Hf$_3$NiIr$_2$Al$_3$ in P-62m, No. 189
functional: r²SCAN
number of 5d electrons per hafnium atom in filled states: 3.0
normalized first moment of the occupied Hf 5d projected density of states about E$_F$: -2.89 eV
number of 3d electrons per nickel atom in filled states: 8.9
normalized first moment of the occupied Ni 3d projected density of states about E$_F$: -2.25 eV
number of 5d electrons per iridium atom in filled states: 7.9
normalized first moment of the occupied Ir 5d projected density of states about E$_F$: -3.37 eV

Ba$_3$Ag$_2$P$_4$ in C2/m, No. 12
functional: r2SCAN+rVV10
number of 5p electrons per barium atom in filled states: 6.0
normalized first moment of the occupied Ba 5p projected density of states about E$_F$: -14.19 eV
number of 4d electrons per silver atom in filled states: 9.8
normalized first moment of the occupied Ag 4d projected density of states about E$_F$: -5.98 eV
number of 3p electrons per phosphorus atom in filled states: 4.2
normalized first moment of the occupied P 3p projected density of states about E$_F$: -3.66 eV

K6PbF8 in R-3
functional: r²SCAN
number of 3p electrons per potassium atom in filled states: 6.0
centroid of the occupied K 3p PDOS (E$_{VBM}$ = 0): -11.28 eV
number of 6s electrons per lead atom in filled states: 1.8
centroid of the occupied Pb 6s PDOS (E$_{VBM}$ = 0): -4.67 eV
number of 6p electrons per lead atom in filled states: 0.7
centroid of the occupied Pb 6p PDOS (E$_{VBM}$ = 0): -3.00 eV

Y2RuCuC in P4/mmm
functional: r²SCAN
number of 4d electrons per yttrium atom in filled states: 2.0
normalized first moment of the occupied Y 4d projected density of states about E$_F$: -2.11 eV
number of 4d electrons per ruthenium atom in filled states: 7.2
normalized first moment of the occupied Ru 4d projected density of states about E$_F$: -2.37 eV
number of 3d electrons per copper atom in filled states: 9.7
normalized first moment of the occupied Cu 3d projected density of states about E$_F$: -2.57 eV

BaPd$_2$Pt in R-3m, No. 166
functional: r²SCAN
number of 5p electrons per barium atom in filled states: 6.0
normalized first moment of the occupied Ba 5p projected density of states about E$_F$: -13.18 eV
number of 4d electrons per palladium atom in filled states: 9.4
normalized first moment of the occupied Pd 4d projected density of states about E$_F$: -2.55 eV
number of 5d electrons per platinum atom in filled states: 9.2
normalized first moment of the occupied Pt 5d projected density of states about E$_F$: -2.47 eV

C$_{26}$H$_{42}$N$_4$ in P-1, No. 2
functional: r2SCAN+rVV10
number of 2p electrons per carbon atom in filled states: 2.9
centroid of the occupied C 2p PDOS (E$_{VBM}$ = 0): -5.89 eV
number of 1s electrons per hydrogen atom in filled states: 0.7
centroid of the occupied H 1s PDOS (E$_{VBM}$ = 0): -6.14 eV
number of 2p electrons per nitrogen atom in filled states: 3.2
centroid of the occupied N 2p PDOS (E$_{VBM}$ = 0): -4.94 eV

AgGeTeSe in P4mm, No. 99
functional: r2SCAN+rVV10
number of 4d electrons per silver atom in filled states: 9.8
normalized first moment of the occupied Ag 4d projected density of states about E$_F$: -3.80 eV
number of 4s electrons per germanium atom in filled states: 1.6
normalized first moment of the occupied Ge 4s projected density of states about E$_F$: -8.24 eV
number of 4p electrons per germanium atom in filled states: 2.3
number of 5s electrons per tellurium atom in filled states: 1.8

LaAgSn2 in Cmcm
functional: r²SCAN
number of 5d electrons per lanthanum atom in filled states: 2.1
normalized first moment of the occupied La 5d projected density of states about E$_F$: -2.18 eV
number of 4f electrons per lanthanum atom in filled states: 0.2
normalized first moment of the occupied La 4f projected density of states about E$_F$: -1.39 eV
number of 4d electrons per silver atom in filled states: 9.8
normalized first moment of the occupied Ag 4d projected density of states about E$_F$: -5.44 eV

K$_2$CeBr$_4$F$_2$ in C2/m, No. 12
functional: r2SCAN+rVV10
number of 3p electrons per potassium atom in filled states: 6.0
centroid of the occupied K 3p PDOS (E$_{VBM}$ = 0): -12.13 eV
number of 5d electrons per cerium atom in filled states: 1.5
centroid of the occupied Ce 5d PDOS (E$_{VBM}$ = 0): -2.81 eV
number of 4f electrons per cerium atom in filled states: 0.9
centroid of the occupied Ce 4f PDOS (E$_{VBM}$ = 0): -1.85 eV

Y2ZnAl2 in Immm
functional: r²SCAN
number of 4d electrons per yttrium atom in filled states: 2.1
normalized first moment of the occupied Y 4d projected density of states about E$_F$: -1.41 eV
number of 3d electrons per zinc atom in filled states: 9.9
normalized first moment of the occupied Zn 3d projected density of states about E$_F$: -7.33 eV
number of 3p electrons per aluminum atom in filled states: 2.6
normalized first moment of the occupied Al 3p projected density of states about E$_F$: -2.29 eV

Ca$_2$Cu$_3$AgAl$_4$ in P-4m2, No. 115
functional: r²SCAN
number of 3d electrons per copper atom in filled states: 9.7
normalized first moment of the occupied Cu 3d projected density of states about E$_F$: -3.42 eV
number of 4d electrons per silver atom in filled states: 9.7
normalized first moment of the occupied Ag 4d projected density of states about E$_F$: -5.74 eV
number of 3p electrons per aluminum atom in filled states: 2.7
normalized first moment of the occupied Al 3p projected density of states about E$_F$: -2.57 eV

Ca$_3$Al$_2$ in C2/c, No. 15
functional: r²SCAN
number of 3p electrons per aluminum atom in filled states: 3.2
normalized first moment of the occupied Al 3p projected density of states about E$_F$: -1.38 eV

RbKSeO$_3$ in P-3m1, No. 164
functional: r²SCAN
number of 2p electrons per oxygen atom in filled states: 5.0
centroid of the occupied O 2p PDOS (E$_{VBM}$ = 0): -1.97 eV

MoGa$_4$ in Im-3m, No. 229
functional: r²SCAN
number of 4d electrons per molybdenum atom in filled states: 5.7
normalized first moment of the occupied Mo 4d projected density of states about E$_F$: -1.74 eV
number of 4s electrons per gallium atom in filled states: 1.1
normalized first moment of the occupied Ga 4s projected density of states about E$_F$: -5.55 eV
number of 4p electrons per gallium atom in filled states: 1.8
normalized first moment of the occupied Ga 4p projected density of states about E$_F$: -2.59 eV

Sr2Au4GeSi3 in P-4m2
functional: r²SCAN
number of 5d electrons per gold atom in filled states: 9.6
normalized first moment of the occupied Au 5d projected density of states about E$_F$: -5.40 eV
number of 4s electrons per germanium atom in filled states: 1.7
normalized first moment of the occupied Ge 4s projected density of states about E$_F$: -8.42 eV
number of 4p electrons per germanium atom in filled states: 3.0
normalized first moment of the occupied Ge 4p projected density of states about E$_F$: -3.53 eV

Ca9O2F14 in P-3
functional: r²SCAN
number of 2p electrons per oxygen atom in filled states: 5.4
centroid of the occupied O 2p PDOS (E$_{VBM}$ = 0): -0.11 eV
number of 2p electrons per fluorine atom in filled states: 5.8
centroid of the occupied F 2p PDOS (E$_{VBM}$ = 0): -3.40 eV

Li6LaPd2 in P4/mmm
functional: r²SCAN
number of 5d electrons per lanthanum atom in filled states: 2.1
normalized first moment of the occupied La 5d projected density of states about E$_F$: -2.21 eV
number of 4f electrons per lanthanum atom in filled states: 0.2
normalized first moment of the occupied La 4f projected density of states about E$_F$: -2.40 eV
number of 4d electrons per palladium atom in filled states: 9.5
normalized first moment of the occupied Pd 4d projected density of states about E$_F$: -2.95 eV

Au2TeSe in Cm
functional: r2SCAN+rVV10
number of 5d electrons per gold atom in filled states: 9.5
normalized first moment of the occupied Au 5d projected density of states about E$_F$: -4.18 eV
number of 5s electrons per tellurium atom in filled states: 1.9
normalized first moment of the occupied Te 5s projected density of states about E$_F$: -11.76 eV
number of 5p electrons per tellurium atom in filled states: 4.2
normalized first moment of the occupied Te 5p projected density of states about E$_F$: -3.50 eV

Ag$_4$BiF$_8$ in R-3m, No. 166
functional: r²SCAN
number of 4d electrons per silver atom in filled states: 9.8
normalized first moment of the occupied Ag 4d projected density of states about E$_F$: -1.94 eV
number of 6s electrons per bismuth atom in filled states: 1.9
normalized first moment of the occupied Bi 6s projected density of states about E$_F$: -8.73 eV
number of 6p electrons per bismuth atom in filled states: 1.0
normalized first moment of the occupied Bi 6p projected density of states about E$_F$: -5.26 eV

ordered VFe$_2$Ge$_{0.5}$Si$_{0.5}$ in P4/mmm, No. 123
functional: r²SCAN
number of 3d electrons per vanadium atom in filled states: 4.0
normalized first moment of the occupied V 3d projected density of states about E$_F$: -2.73 eV
number of 3d electrons per iron atom in filled states: 7.0
normalized first moment of the occupied Fe 3d projected density of states about E$_F$: -2.41 eV
number of 4s electrons per germanium atom in filled states: 1.4
normalized first moment of the occupied Ge 4s projected density of states about E$_F$: -10.62 eV

Co4Ni in Immm
functional: r²SCAN
number of 3d electrons per cobalt atom in filled states: 7.7
normalized first moment of the occupied Co 3d projected density of states about E$_F$: -2.98 eV
number of 3d electrons per nickel atom in filled states: 8.8
normalized first moment of the occupied Ni 3d projected density of states about E$_F$: -2.45 eV

La$_2$Mg$_4$IrAu in Amm2, No. 38
functional: r²SCAN
number of 5d electrons per lanthanum atom in filled states: 2.7
normalized first moment of the occupied La 5d projected density of states about E$_F$: -1.92 eV
number of 4f electrons per lanthanum atom in filled states: 0.2
normalized first moment of the occupied La 4f projected density of states about E$_F$: -1.43 eV
number of 5d electrons per iridium atom in filled states: 8.5
normalized first moment of the occupied Ir 5d projected density of states about E$_F$: -2.29 eV

LaAg$_4$Al in Cmmm, No. 65
functional: r²SCAN
number of 3p electrons per aluminum atom in filled states: 2.7
normalized first moment of the occupied Al 3p projected density of states about E$_F$: -2.67 eV

Cs3Sr2PaSe6 in C2/m
functional: r2SCAN+rVV10
number of 5p electrons per cesium atom in filled states: 6.0
centroid of the occupied Cs 5p PDOS (E$_{VBM}$ = 0): -7.88 eV
number of 6d electrons per protactinium atom in filled states: 2.8
number of 5f electrons per protactinium atom in filled states: 1.7
centroid of the occupied Pa 5f PDOS (E$_{VBM}$ = 0): -0.57 eV
number of 4p electrons per selenium atom in filled states: 5.0

SnTeSe in Pnma
functional: r2SCAN+rVV10
number of 5s electrons per tin atom in filled states: 1.7
normalized first moment of the occupied Sn 5s projected density of states about E$_F$: -6.77 eV
number of 5p electrons per tin atom in filled states: 2.0
number of 5s electrons per tellurium atom in filled states: 1.9
normalized first moment of the occupied Te 5s projected density of states about E$_F$: -11.54 eV
number of 5p electrons per tellurium atom in filled states: 4.1

Y$_2$Ir$_3$CuP$_4$ in P-4m2, No. 115
functional: r²SCAN
number of 3p electrons per phosphorus atom in filled states: 3.6
normalized first moment of the occupied P 3p projected density of states about E$_F$: -5.18 eV

FeCuAl$_2$ in P4/mmm, No. 123
functional: r²SCAN
number of 3d electrons per iron atom in filled states: 7.0
normalized first moment of the occupied Fe 3d projected density of states about E$_F$: -2.11 eV
number of 3d electrons per copper atom in filled states: 9.7
normalized first moment of the occupied Cu 3d projected density of states about E$_F$: -4.26 eV
number of 3p electrons per aluminum atom in filled states: 2.5
normalized first moment of the occupied Al 3p projected density of states about E$_F$: -4.39 eV

V$_2$AlSb$_3$ in P-4m2, No. 115
functional: r²SCAN
number of 3d electrons per vanadium atom in filled states: 4.1
normalized first moment of the occupied V 3d projected density of states about E$_F$: -1.60 eV
number of 3p electrons per aluminum atom in filled states: 2.2
number of 5s electrons per antimony atom in filled states: 1.6
normalized first moment of the occupied Sb 5s projected density of states about E$_F$: -9.85 eV
number of 5p electrons per antimony atom in filled states: 3.4

LaPdAuAl$_2$ in P4/nmm, No. 129
functional: r²SCAN
number of 5d electrons per gold atom in filled states: 9.6
normalized first moment of the occupied Au 5d projected density of states about E$_F$: -5.21 eV
number of 3p electrons per aluminum atom in filled states: 2.2
normalized first moment of the occupied Al 3p projected density of states about E$_F$: -2.69 eV

Y2ZrNiCu2Al3 in Amm2
functional: r²SCAN
number of 3d electrons per copper atom in filled states: 9.6
normalized first moment of the occupied Cu 3d projected density of states about E$_F$: -3.44 eV
number of 3p electrons per aluminum atom in filled states: 2.5
normalized first moment of the occupied Al 3p projected density of states about E$_F$: -2.59 eV

In$_2$Ga$_5$ in C2/m, No. 12
functional: r²SCAN
number of 4p electrons per gallium atom in filled states: 2.0
normalized first moment of the occupied Ga 4p projected density of states about E$_F$: -3.82 eV

RbAg(SO4)2 in P-1
functional: r²SCAN
number of 2p electrons per oxygen atom in filled states: 4.8
centroid of the occupied O 2p PDOS (E$_{VBM}$ = 0): -2.88 eV